Simulation summary

Q: What does scalar-relativistic PBE0 give for a single gas-phase pair of neutral Ni and La atoms (most stable electronic state found, E = 0 for the dissociated atoms) (remark: not checked against measurements)?
A: The two-body interaction energy at 1.3 Å separation is 29.42 eV, the two-body interaction energy at 1.4 Å separation is 16.69 eV, the two-body interaction energy at 1.5 Å separation is 8.751 eV, the two-body interaction energy at 1.6 Å separation is 3.874 eV, the two-body interaction energy at 1.8 Å separation is -0.738 eV and the two-body interaction energy at 2 Å separation is -2.281 eV.

Task: estimate the scalar-relativistic MP2 result for a single gas-phase pair of neutral Br and I atoms (most stable electronic state found, E = 0 for the dissociated atoms) (remark: not checked against measurements).
Answer: two-body interaction energy at 2.2 Å separation -1.574 eV and two-body interaction energy at 2.4 Å separation -2.201 eV

Task: estimate the scalar-relativistic LDA result for a single gas-phase pair of neutral F and Cl atoms (most stable electronic state found, E = 0 for the dissociated atoms) (remark: not checked against measurements).
Answer: two-body interaction energy at 0.8 Å separation 71.19 eV, two-body interaction energy at 0.9 Å separation 37.71 eV, two-body interaction energy at 1 Å separation 18.88 eV, two-body interaction energy at 1.1 Å separation 8.198 eV, two-body interaction energy at 1.2 Å separation 2.144 eV and two-body interaction energy at 1.3 Å separation -1.223 eV

Q: What does scalar-relativistic LDA give for a single gas-phase pair of neutral Zr and In atoms (most stable electronic state found, E = 0 for the dissociated atoms) (remark: not checked against measurements)?
A: The two-body interaction energy at 0.3 Å separation is 11439.0 eV, the two-body interaction energy at 0.35 Å separation is 7857.9 eV, the two-body interaction energy at 0.4 Å separation is 5423.5 eV, the two-body interaction energy at 0.45 Å separation is 3845.3 eV, the two-body interaction energy at 0.5 Å separation is 2824.2 eV and the two-body interaction energy at 0.6 Å separation is 1627.1 eV.

Q: What does scalar-relativistic ωB97M-V give for a single gas-phase pair of neutral Cr and Ir atoms (most stable electronic state found, E = 0 for the dissociated atoms) (remark: not checked against measurements; lacks spin-orbit coupling, which matters here)?
A: The two-body interaction energy at 1.6 Å separation is 3.194 eV, the two-body interaction energy at 1.8 Å separation is -0.213 eV and the two-body interaction energy at 2 Å separation is -1.276 eV.

Task: estimate the scalar-relativistic r2SCAN result for a single gas-phase pair of neutral Ne and V atoms (most stable electronic state found, E = 0 for the dissociated atoms) (remark: not checked against measurements; r2SCAN's free V atom has a configuration that isn't the lowest in CCSD(T)).
Answer: two-body interaction energy at 1.3 Å separation 12.43 eV, two-body interaction energy at 1.4 Å separation 7.740 eV, two-body interaction energy at 1.5 Å separation 4.776 eV, two-body interaction energy at 1.6 Å separation 2.929 eV, two-body interaction energy at 1.8 Å separation 1.101 eV and two-body interaction energy at 2 Å separation 0.431 eV

Q: What does scalar-relativistic CCSD(T) give for a single gas-phase pair of neutral F and Sr atoms (most stable electronic state found, E = 0 for the dissociated atoms) (remark: not checked against measurements)?
A: The two-body interaction energy at 1 Å separation is 50.18 eV, the two-body interaction energy at 1.1 Å separation is 30.52 eV, the two-body interaction energy at 1.2 Å separation is 18.29 eV, the two-body interaction energy at 1.3 Å separation is 10.20 eV, the two-body interaction energy at 1.4 Å separation is 4.645 eV and the two-body interaction energy at 1.5 Å separation is 0.813 eV.

Task: estimate the scalar-relativistic LDA result for a single gas-phase pair of neutral B and Os atoms (most stable electronic state found, E = 0 for the dissociated atoms) (remark: not checked against measurements).
Answer: two-body interaction energy at 0.2 Å separation 6051.0 eV, two-body interaction energy at 0.25 Å separation 3690.3 eV, two-body interaction energy at 0.3 Å separation 2410.4 eV, two-body interaction energy at 0.35 Å separation 1632.8 eV, two-body interaction energy at 0.4 Å separation 1132.8 eV and two-body interaction energy at 0.45 Å separation 804.8 eV